Q: What does ωB97X-D3(BJ) give for gaseous YCl3(OH2)⁻ (doublet, anion of: aquatrichloroyttrium)?
A: The Hirshfeld spin population on the aqua ligand is 0.03.